First-principles data

* dissociation of adsorbed CH₃CH₂CH₂ into CH₃CHCH₂* and H* on Si-terminated Mo₃Si(110): optB88-vdW//rev-vdW-DF2 (remark: not checked against measurements) reaction energy for separately adsorbed reactants and products 0.83 eV
* the reaction cyclo[CCH(O)CHCHCHCH]* → cyclo[CCCH(O)CHCHCH]* + H* on Ru(10-11): optB88-vdW//rev-vdW-DF2 (remark: not checked against measurements) reaction energy for separately adsorbed reactants and products 0.02 eV
* surface step IrHF₅* + H* → IrF₅* + H₂* on the (111) face of iridium: optB88-vdW//rev-vdW-DF2 (remark: this method puts whole depositions too far uphill) reaction energy for separately adsorbed reactants and products 0.29 eV
* elementary step CH₃C(O)CHC(CH₂)O* + * → CH₃CCHC(CH₂)O* + O* on θ-CuAl₂(001) with Al termination: optB88-vdW//rev-vdW-DF2 (remark: not checked against measurements) reaction energy for separately adsorbed reactants and products -1.18 eV
* reaction Rh(Me-amd)(CO)* → Rh(CO)* + Me-amd* on Si-terminated MnP-type RhSi(011) (axes b < a < c), Me-amd: N,N'-dimethylacetamidinate: rev-vdW-DF2 (remark: this method puts whole depositions too far uphill) reaction energy for separately adsorbed reactants and products 0.02 eV
* AlH₃F* -> AlH₂F* + H* on γ-TiAl(110) with Al termination: rev-vdW-DF2 (remark: this method puts whole depositions too far uphill; a bond is so stretched that an adsorbate may be little more than its pieces) reaction energy for separately adsorbed reactants and products -0.17 eV
* reaction Rh(MeCp)* + O* → Rh* + cyclo[C(CH3)(O)CHCHCHCH]* on Rh(111): r²SCAN+rVV10//rev-vdW-DF2 (remark: this method puts whole depositions too far uphill; the slab's lower magnetic state isn't used) reaction energy for separately adsorbed reactants and products 1.16 eV
* splitting of CH₂NH₂* into co-products CH₂* and NH₂* on the (110) face of tungsten: RPBE//rev-vdW-DF2 (remark: not checked against measurements) reaction energy for separately adsorbed reactants and products -1.01 eV
* OH-terminated amorphous SiO₂ (4.1 OH nm⁻²), reaction PhPO3H2 → C6H6O3P* + H* (by O-H scission, opening one of the surface's Si-O bonds; PhPO3H2 = phenylphosphonic acid), supercell area of 1.45 nm²: HSE06-D3(BJ)//r²SCAN+rVV10 (remark: not checked against measurements; one patch of a glass that a learned potential made; the slab has a lower form) ΔEr for forming the adsorbed products from the non-interacting reactants, with the surface annealed -1.34 eV
* the reaction HCOOH* → CHOH* + O* on Mo(110) precovered with 7.1 F per nm², 1.12 nm² cell: r²SCAN+rVV10//rev-vdW-DF2 (remark: not checked against measurements; the layer rearranges into a higher form than its reference, and a lower one may exist) reaction energy for separately adsorbed reactants and products -0.76 eV
* reaction Al(acac)(CH3)* → Al(CH3)* + acac* on Co(0001), acac: acetylacetonate: r²SCAN+rVV10//rev-vdW-DF2 (remark: this method puts whole depositions too far uphill) reaction energy for separately adsorbed reactants and products 0.55 eV
* hydroxylated monoclinic ZrO2(-111), with 4.5 bridging OH per nm², reaction HfCp2Cl2 → Hf(C5H5)2Cl* + Cl* (HfCp2Cl2 = dichlorobis(cyclopentadienyl)hafnium), 1.33 nm² cell: ωB97M-V//r²SCAN+rVV10 (remark: not checked against measurements) ΔEr for forming the adsorbed products from the non-interacting reactants, with the surface annealed -2.10 eV
* OH-terminated amorphous HfO₂ (6.7 OH nm⁻²), reaction O-H* + Hf(MeCp)2Me(OMe) → O-Hf(MeCp)2Me* + MeOH (Hf(MeCp)2Me(OMe) = methoxo(methyl)bis(methylcyclopentadienyl)hafnium) at a full inhibitor layer of butanethiol (bound by BuSH + OH* → C4H9S* + H2O; 3.3 per nm²), supercell area of 1.19 nm²: ωB97M-V//r²SCAN+rVV10 (remark: not checked against measurements; a surface atom is drawn up, over an unknown barrier; one patch of a glass that a learned potential made) energy of the adsorbed products relative to the separated reactants 0.25 eV
* dissociation of adsorbed Ni(CH₃NC(CH₃)NCH₂) into adsorbed Ni and adsorbed CH₃NC(CH₃)NCH₂ on Al/Ni-terminated NiAl(110): r²SCAN+rVV10//rev-vdW-DF2 (remark: this method puts whole depositions too far uphill) reaction energy for separately adsorbed reactants and products 0.12 eV
* amorphous Si₂N₂O with surface coverages of 1.7 nm⁻² for NH₂, 3.4 nm⁻² for OH and 3.4 nm⁻² for NH, reaction O-H* + SiH4 → O-SiH3* + H2, supercell area of 1.18 nm²: rev-vdW-DF2//r²SCAN+rVV10 (remark: not checked against measurements; its edge-sharing tetrahedra may be unusually reactive; one patch of a glass that a learned potential made; the slab has a lower form) reaction energy to the fully separated products, referenced to the separated reactants -0.95 eV
* the reaction Al(CH3CH(CH2)CH3)(EtCp)* → Al(CH3CH(CH2)CH3)* + (EtCp)* on Al/Ir-terminated IrAl(110): RPBE//rev-vdW-DF2 (remark: this method puts whole depositions too far uphill) reaction energy for separately adsorbed reactants and products -0.38 eV